First-principles data

With r2SCAN, we obtain for an O atom (bonded to 2 In and 2 Zn; 2.94 Å from the defect) at an O vacancy holding one H (charge +1; as H on metal; the missing O was bonded to 3 In; nearest metals In at 1.9 Å, In at 2.3 Å, In at 2.6 Å, Zn at 3.3 Å and Zn at 3.3 Å) in amorphous In-Zn oxide (In:Zn = 1:1) (remark: not checked against measurements; a learned potential made the glass; includes a lasting rearrangement of the glass; without the cell's charged background, about 0.2 eV higher per unit of positive charge; with the core hole its sign may differ) an initial-state O 1s binding-energy shift (relative to its element's mean in the defect-free film) of 0.10 eV and an initial-state O 1s binding-energy shift (relative to the same atom without the defect) of 0.03 eV.

Calculations on an O atom (bonded to 3 Ga; 3.50 Å from the defect) at an O vacancy (charge 0; the missing O was bonded to 2 Ga and 2 Zn; nearest metals Zn at 2.1 Å, Ga at 2.2 Å, Ga at 2.2 Å, Zn at 2.3 Å and Ga at 3.5 Å) in amorphous Ga-Zn oxide (Ga:Zn = 2:1) with r2SCAN (remark: not checked against measurements; a learned potential made the glass; with the core hole its sign may differ) yield an initial-state O 1s binding-energy shift (relative to its element's mean in the defect-free film) of 0.20 eV and an initial-state O 1s binding-energy shift (relative to the same atom without the defect) of -0.21 eV.

Calculations on an O atom (bonded to 4 Zn; 3.40 Å from the defect) at an O vacancy with one H 3.8 Å away (charge -1; as H on metal; the missing O was bonded to 2 Ga and 1 Zn; the metals nearest to the vacant site are Zn at 1.7 Å, Ga at 1.8 Å, Zn at 2.1 Å, Zn at 2.4 Å and Zn at 2.8 Å) in Ga-Zn-O in the amorphous phase (Ga:Zn at. ratio 1:2) with r2SCAN (remark: not checked against measurements; a learned potential made the glass; metals trap two of the electrons, and in HSE06 such forms are almost never as stable as charge +1; without the cell's charged background, about 0.2 eV higher per unit of positive charge; with the core hole its sign may differ) yield an initial-state O 1s binding-energy shift (relative to its element's mean in the defect-free film) of 0.17 eV and an initial-state O 1s binding-energy shift (relative to the same atom without the defect) of -0.04 eV.

Calculations on an O atom (bonded to 2 In and 2 Ga; 2.86 Å from the defect) at an O vacancy (charge 0; the missing O was bonded to 2 In and 1 Ga; nearest metals Ga at 1.6 Å, In at 2.0 Å, In at 2.6 Å, In at 3.1 Å and In at 3.4 Å) in In-Ga-O in the amorphous phase (In:Ga at. ratio 2:1) with r2SCAN (remark: not checked against measurements; a learned potential made the glass; with the core hole its sign may differ) yield an initial-state O 1s binding-energy shift (relative to its element's mean in the defect-free film) of 0.01 eV and an initial-state O 1s binding-energy shift (relative to the same atom without the defect) of 0.04 eV.

Calculations on an O atom (bonded to 1 Ga and 3 Zn; 3.26 Å from the defect) at interstitial H (charge -1; as H on metal; nearest metals Zn at 1.7 Å, Zn at 1.7 Å, Ga at 2.6 Å, Ga at 3.0 Å and Zn at 3.4 Å) in Ga-Zn-O in the amorphous phase (Ga:Zn at. ratio 1:1) with r2SCAN (remark: not checked against measurements; a learned potential made the glass; the structure isn't a minimum in HSE06; usually not the lowest form at this charge; without the cell's charged background, about 0.2 eV higher per unit of positive charge; with the core hole its sign may differ) yield an initial-state O 1s binding-energy shift (relative to its element's mean in the defect-free film) of 0.10 eV and an initial-state O 1s binding-energy shift (relative to the same atom without the defect) of 0.24 eV.

With r2SCAN, we obtain for an O atom (bonded to 2 In and 2 Ga; 3.11 Å from the defect) at an O vacancy holding two H (charge 0; as two H on metals; the missing O was bonded to 2 In and 1 Ga; nearest metals Ga at 1.9 Å, Ga at 2.7 Å, In at 2.9 Å, Ga at 3.2 Å and In at 3.3 Å) in amorphous In-Ga oxide (In:Ga = 1:2) (remark: not checked against measurements; a learned potential made the glass; with the core hole its sign may differ) an initial-state O 1s binding-energy shift (relative to its element's mean in the defect-free film) of -0.29 eV and an initial-state O 1s binding-energy shift (relative to the same atom without the defect) of -0.26 eV.

With r2SCAN, we obtain for an O atom (bonded to 4 Ga; to 3 Ga without the defect; 3.95 Å from the defect) at interstitial H (charge +1; as a hydroxyl; nearest metals Ga at 2.3 Å, Ga at 2.4 Å, Ga at 2.4 Å, Ga at 2.5 Å and Ga at 2.9 Å) in non-crystalline Ga<sub>2</sub>O<sub>3</sub> (remark: not checked against measurements; a learned potential made the glass; without the cell's charged background, about 0.2 eV higher per unit of positive charge; with the core hole its sign may differ) an initial-state O 1s binding-energy shift (relative to its element's mean in the defect-free film) of -0.05 eV and an initial-state O 1s binding-energy shift (relative to the same atom without the defect) of 0.66 eV.

Calculations on an O atom (bonded to 1 In and 2 Ga; to 2 In and 2 Ga without the defect; 3.63 Å from the defect) at an O vacancy (charge 0; the missing O was bonded to 4 In; nearest metals In at 1.8 Å, In at 1.9 Å, In at 2.3 Å, In at 2.8 Å and Zn at 3.8 Å) in amorphous indium gallium zinc oxide with an atomic ratio of In:Ga:Zn = 3:1:1 with r2SCAN (remark: not checked against measurements; a learned potential made the glass; the structure isn't a minimum in HSE06; includes a lasting rearrangement of the glass; with the core hole its sign may differ) yield an initial-state O 1s binding-energy shift (relative to its element's mean in the defect-free film) of 0.01 eV and an initial-state O 1s binding-energy shift (relative to the same atom without the defect) of -0.47 eV.

Calculations on an O atom (bonded to 1 In and 3 Ga; 3.56 Å from the defect) at an O vacancy (charge +2; the missing O was bonded to 2 In and 2 Ga; nearest metals Ga at 2.2 Å, In at 2.4 Å, In at 2.5 Å, Ga at 3.0 Å and Ga at 3.3 Å) in amorphous In-Ga-Zn oxide (In:Ga:Zn = 2:3:1) with r2SCAN (remark: not checked against measurements; a learned potential made the glass; without the cell's charged background, about 0.2 eV higher per unit of positive charge; with the core hole its sign may differ) yield an initial-state O 1s binding-energy shift (relative to its element's mean in the defect-free film) of 0.47 eV and an initial-state O 1s binding-energy shift (relative to the same atom without the defect) of 0.03 eV.

With r2SCAN, we obtain for an O atom (bonded to 1 In, 1 Ga and 2 Zn; 2.96 Å from the defect) at interstitial H (charge +1; as a hydroxyl; nearest metals In at 2.4 Å, Zn at 2.5 Å, In at 2.6 Å, In at 2.7 Å and In at 3.0 Å) in amorphous indium gallium zinc oxide with an atomic ratio of In:Ga:Zn = 5:1:6 (remark: not checked against measurements; a learned potential made the glass; without the cell's charged background, about 0.2 eV higher per unit of positive charge; with the core hole its sign may differ) an initial-state O 1s binding-energy shift (relative to its element's mean in the defect-free film) of 0.74 eV and an initial-state O 1s binding-energy shift (relative to the same atom without the defect) of 0.04 eV.

Calculations on an O atom (bonded to 4 In; 3.61 Å from the defect) at an O vacancy with one H 4.3 Å away (charge -1; as H on metal; the missing O was bonded to 1 In and 2 Ga; the metals nearest to the vacant site are Ga at 1.6 Å, Ga at 1.7 Å, In at 1.8 Å, Ga at 2.7 Å and Ga at 4.2 Å) in In-Ga-O in the amorphous phase (In:Ga at. ratio 1:1) with r2SCAN (remark: not checked against measurements; a learned potential made the glass; metals trap two of the electrons, and in HSE06 such forms are almost never as stable as charge +1; without the cell's charged background, about 0.2 eV higher per unit of positive charge; with the core hole its sign may differ) yield an initial-state O 1s binding-energy shift (relative to its element's mean in the defect-free film) of 0.04 eV and an initial-state O 1s binding-energy shift (relative to the same atom without the defect) of -0.10 eV.

With r2SCAN, we obtain for an O atom (bonded to 2 In and 2 Zn; 4.00 Å from the defect) at an O vacancy (charge 0; the missing O was bonded to 1 In and 2 Zn; nearest metals Zn at 1.7 Å, In at 1.8 Å, Zn at 2.4 Å, In at 3.5 Å and In at 3.5 Å) in In-Zn-O in the amorphous phase (In:Zn at. ratio 2:1) (remark: not checked against measurements; a learned potential made the glass; includes a lasting rearrangement of the glass; with the core hole its sign may differ) an initial-state O 1s binding-energy shift (relative to its element's mean in the defect-free film) of 0.15 eV and an initial-state O 1s binding-energy shift (relative to the same atom without the defect) of 0.13 eV.

Calculations on an O atom (bonded to 2 Ga and 1 Zn; 3.08 Å from the defect) at an O vacancy holding one H (charge +1; as H on metal; the missing O was bonded to 3 Ga; nearest metals Ga at 1.7 Å, Ga at 2.3 Å, Ga at 2.5 Å, Ga at 2.9 Å and Ga at 3.3 Å) in amorphous Ga-Zn oxide (Ga:Zn = 5:1) with r2SCAN (remark: not checked against measurements; a learned potential made the glass; without the cell's charged background, about 0.2 eV higher per unit of positive charge; with the core hole its sign may differ) yield an initial-state O 1s binding-energy shift (relative to its element's mean in the defect-free film) of -0.17 eV and an initial-state O 1s binding-energy shift (relative to the same atom without the defect) of 0.08 eV.

Calculations on an O atom (bonded to 2 In and 2 Zn; 3.17 Å from the defect) at an O vacancy with one H 2.1 Å away (charge -1; as H on metal; the missing O was bonded to 2 Ga and 1 Zn; the metals nearest to the vacant site are Ga at 1.4 Å, Ga at 1.4 Å, Zn at 1.9 Å, Ga at 3.8 Å and In at 3.8 Å) in amorphous InGaZnO<sub>4</sub> with a low mass density of 5.24 g cm⁻³ with r2SCAN (remark: not checked against measurements; a learned potential made the glass; metals trap two of the electrons, and in HSE06 such forms are almost never as stable as charge +1; without the cell's charged background, about 0.2 eV higher per unit of positive charge; with the core hole its sign may differ) yield an initial-state O 1s binding-energy shift (relative to its element's mean in the defect-free film) of -0.08 eV and an initial-state O 1s binding-energy shift (relative to the same atom without the defect) of -0.08 eV.

With r2SCAN, we obtain for an O atom (bonded to 3 Ga; 2.74 Å from the defect) at an O vacancy holding one H (charge -1; as H on metal; the missing O was bonded to 1 In and 2 Ga; nearest metals Ga at 1.6 Å, Ga at 2.0 Å, In at 2.2 Å, Ga at 3.3 Å and Ga at 3.3 Å) in In-Ga-O in the amorphous phase (In:Ga at. ratio 1:5) (remark: not checked against measurements; a learned potential made the glass; metals trap two of the electrons, and in HSE06 such forms are almost never as stable as charge +1; without the cell's charged background, about 0.2 eV higher per unit of positive charge; with the core hole its sign may differ) an initial-state O 1s binding-energy shift (relative to its element's mean in the defect-free film) of -0.17 eV and an initial-state O 1s binding-energy shift (relative to the same atom without the defect) of 0.00 eV.

With r2SCAN, we obtain for an O atom (bonded to 2 In, 1 Ga and 1 Zn; to 2 In and 1 Ga without the defect; 3.13 Å from the defect) at an O vacancy holding two H (charge 0; as two H on metals; the missing O was bonded to 1 In, 1 Ga and 2 Zn; nearest metals Ga at 1.6 Å, Zn at 1.9 Å, In at 2.5 Å, Zn at 2.7 Å and Zn at 3.4 Å) in amorphous In-Ga-Zn oxide (In:Ga:Zn = 4:2:3) (remark: not checked against measurements; a learned potential made the glass; with the core hole its sign may differ) an initial-state O 1s binding-energy shift (relative to its element's mean in the defect-free film) of 0.07 eV and an initial-state O 1s binding-energy shift (relative to the same atom without the defect) of 0.27 eV.

Calculations on an O atom (of a hydroxyl; neighbours Ga at 1.91 Å (which has 4 O), In at 2.34 Å (6 O); H at 0.972 Å; 0.97 Å from the defect) at an O vacancy holding two H (charge +2; as one H on metal and a hydroxyl; the missing O was bonded to 2 In and 1 Ga; nearest metals In at 2.0 Å, In at 2.1 Å, Ga at 2.8 Å, Ga at 3.0 Å and Ga at 3.4 Å) in amorphous In-Ga-Zn oxide (In:Ga:Zn = 3:2:1) with r2SCAN (remark: not checked against measurements; a learned potential made the glass; without the cell's charged background, about 0.2 eV higher per unit of positive charge; with the core hole its sign may differ) yield an initial-state O 1s binding-energy shift (relative to its element's mean in the defect-free film) of 1.28 eV and an initial-state O 1s binding-energy shift (relative to the same atom without the defect) of 1.32 eV.

With r2SCAN, we obtain for an O atom (bonded to 2 In and 1 Ga; 3.43 Å from the defect) at an O vacancy holding one H (charge +1; as H on metal; the missing O was bonded to 2 In and 1 Zn; nearest metals In at 2.1 Å, Zn at 2.5 Å, Zn at 2.6 Å, In at 2.7 Å and Zn at 3.2 Å) in amorphous In-Ga-Zn oxide (In:Ga:Zn = 2:1:2) (remark: not checked against measurements; a learned potential made the glass; without the cell's charged background, about 0.2 eV higher per unit of positive charge; with the core hole its sign may differ) an initial-state O 1s binding-energy shift (relative to its element's mean in the defect-free film) of 0.41 eV and an initial-state O 1s binding-energy shift (relative to the same atom without the defect) of 0.00 eV.

With r2SCAN, we obtain for an O atom (bonded to 4 Zn; to 5 Zn without the defect; 2.51 Å from the defect) at an O vacancy with one H 2.9 Å away (charge -1; as H on metal; the missing O was bonded to 4 Zn; the metals nearest to the vacant site are Zn at 1.5 Å, Zn at 1.6 Å, Zn at 1.8 Å, Zn at 2.3 Å and Zn at 3.2 Å) in In-Zn-O in the amorphous phase (In:Zn at. ratio 1:2) (remark: not checked against measurements; a learned potential made the glass; it may ionize in a larger cell; metals trap two of the electrons, and in HSE06 such forms are almost never as stable as charge +1; without the cell's charged background, about 0.2 eV higher per unit of positive charge; with the core hole its sign may differ) an initial-state O 1s binding-energy shift (relative to its element's mean in the defect-free film) of -0.07 eV and an initial-state O 1s binding-energy shift (relative to the same atom without the defect) of -0.06 eV.

Calculations on an O atom (of a hydroxyl; neighbours Ga at 1.97 Å (which has 4 O), In at 2.34 Å (5 O), In at 2.64 Å (6 O); H at 0.986 Å; 0.99 Å from the defect) at an O vacancy holding two H (charge +2; as one H on metal and a hydroxyl; the missing O was bonded to 2 In and 2 Ga; nearest metals Ga at 1.8 Å, In at 2.4 Å, Ga at 2.4 Å, In at 2.4 Å and Ga at 3.4 Å) in In-Ga-O in the amorphous phase (In:Ga at. ratio 3:1) with r2SCAN (remark: not checked against measurements; a learned potential made the glass; without the cell's charged background, about 0.2 eV higher per unit of positive charge; with the core hole its sign may differ) yield an initial-state O 1s binding-energy shift (relative to its element's mean in the defect-free film) of 1.34 eV and an initial-state O 1s binding-energy shift (relative to the same atom without the defect) of 1.38 eV.

With r2SCAN, we obtain for an O atom (bonded to 2 Ga and 1 Zn; 2.58 Å from the defect) at interstitial H (charge -1; as H on metal; nearest metals Ga at 1.6 Å, Ga at 2.7 Å, Zn at 2.7 Å, Zn at 3.0 Å and Zn at 3.3 Å) in amorphous indium gallium zinc oxide with an atomic ratio of In:Ga:Zn = 1:2:1 (remark: not checked against measurements; a learned potential made the glass; usually not the lowest form at this charge; without the cell's charged background, about 0.2 eV higher per unit of positive charge; with the core hole its sign may differ) an initial-state O 1s binding-energy shift (relative to its element's mean in the defect-free film) of -0.52 eV and an initial-state O 1s binding-energy shift (relative to the same atom without the defect) of -0.68 eV.

With r2SCAN, we obtain for an O atom (bonded to 4 In; 3.23 Å from the defect) at two interstitial H from a split H2 (charge 0; as one H on metal and a hydroxyl; the metals nearest to either H are In at 1.7 Å, In at 2.7 Å, In at 2.8 Å, In at 2.9 Å and In at 3.2 Å) in non-crystalline In<sub>2</sub>O<sub>3</sub> (remark: not checked against measurements; a learned potential made the glass; includes a lasting rearrangement of the glass; with the core hole its sign may differ) an initial-state O 1s binding-energy shift (relative to its element's mean in the defect-free film) of 0.35 eV and an initial-state O 1s binding-energy shift (relative to the same atom without the defect) of 0.04 eV.

With r2SCAN, we obtain for an O atom (bonded to 3 Ga; 3.71 Å from the defect) at an O vacancy holding one H (charge -1; as H on metal; the missing O was bonded to 1 In, 2 Ga and 1 Zn; nearest metals Zn at 2.1 Å, In at 2.2 Å, Ga at 2.2 Å, Ga at 2.8 Å and Zn at 3.1 Å) in amorphous In-Ga-Zn oxide (In:Ga:Zn = 1:4:1) (remark: not checked against measurements; a learned potential made the glass; it may ionize in a larger cell; metals trap two of the electrons, and in HSE06 such forms are almost never as stable as charge +1; without the cell's charged background, about 0.2 eV higher per unit of positive charge; with the core hole its sign may differ) an initial-state O 1s binding-energy shift (relative to its element's mean in the defect-free film) of -0.15 eV and an initial-state O 1s binding-energy shift (relative to the same atom without the defect) of -0.49 eV.

Calculations on an O atom (bonded to 1 Ga and 3 Zn; 3.42 Å from the defect) at interstitial H (charge +1; as a hydroxyl; nearest metals Zn at 2.4 Å, Zn at 2.6 Å, Ga at 2.6 Å, In at 2.8 Å and Ga at 2.8 Å) in amorphous indium gallium zinc oxide with an atomic ratio of In:Ga:Zn = 1:1:2 with r2SCAN (remark: not checked against measurements; a learned potential made the glass; without the cell's charged background, about 0.2 eV higher per unit of positive charge; with the core hole its sign may differ) yield an initial-state O 1s binding-energy shift (relative to its element's mean in the defect-free film) of 0.76 eV and an initial-state O 1s binding-energy shift (relative to the same atom without the defect) of 0.06 eV.